At the G0W0@HSE06 with spin-orbit coupling level, trigonal CaGeSBr (No. 164) shows an E_inv (G0W0, negative for inverted bands) of 0.86 eV and a G0W0 class margin of 0.86 eV.
According to G0W0@HSE06 with spin-orbit coupling, monoclinic LiAlTiSe4 (No. 10) has an E_inv (G0W0, negative for inverted bands) of 0.98 eV and a G0W0 class margin of 0.98 eV.
According to G0W0@HSE06 with spin-orbit coupling, tetragonal Pb3MgSe2S2 (No. 139) has an E_inv (G0W0, negative for inverted bands) of 0.52 eV and a G0W0 class margin of 0.52 eV.